Computed values

trigonal ordered Hg0.5Mg0.5S in P3m1 by PBE -> lowest optical-branch frequency at the BZ center (negative for an imaginary mode) 48.20 cm-1
rhombohedral Hg2Zn5S6Te in R3m by Stillinger-Weber (force field) -> atomic volume 22.6 Å³ per atom
alpha-beryllium bromide by PBE+D3(BJ) -> ε(0) 4.1
tetragonal NbPdGe in P4/nmm by PET-MAD-S 1.6 (machine-learned potential) (remark: without LO-TO splitting) -> highest phonon wavenumber at q = 0 (without LO–TO splitting) 274 cm-1